Simulation summary

compound & space group & case & theory & remark & result \\
\hline
HfCu2S3 & P21/m & (100) surface plane, film 6.0 angstroms in thickness & GGA-PBEsol & - & calculated smallest direct gap 0.630 eV \\
Al5P2As2Sb & R3m & (11-20) surface plane, film 4.0 angstroms in thickness & GGA-PBEsol & - & ionization potential 5.7 eV \\
TiZrTe4 & P2/m & - & MS-B86bl & doubtful & density of states within about 0.4 eV of the Fermi level 0.374 states/eV per atom \\
TlCsTeSe2 & C2/m & (010) surface plane, film 5.4 angstroms in thickness & GGA-PBEsol & - & surface energy 0.2 J/m² \\